Calculated properties

| crystal | system | method | remark | decimal log of the ratio of uptake rates on TiN(100) and on Si3N4 at 150 °C | decimal log of the ratio of uptake rates on TiN(100) and on Si3N4 at 250 °C | decimal log of the ratio of uptake rates on TiN(100) and on Si3N4 at 350 °C |
|---|---|---|---|---|---|---|
| bare (100)-oriented TiN relative to amorphous Si3N4 with surface group densities of 4.3 nm⁻² for NH2 and 4.3 nm⁻² for NH | initial uptake of bis(ethylcyclopentadienyl)ruthenium after the inhibitor hexanethiol (100 Pa; a full layer wherever it stays), at 10 Pa precursor | transition-state theory on rev-vdW-DF2//r²SCAN+rVV10 (no better than guessing on published processes) | this method missed its lab check on sticking probabilities; first steps on ideal surfaces, not a film's selectivity; one patch of a glass that a learned potential made; the slab has a lower form; this approach missed its lab check on selectivity; uptake on Si3N4 is rough; uptake on TiN(100) may be too low | -60.6 | -48.9 | -41.0 |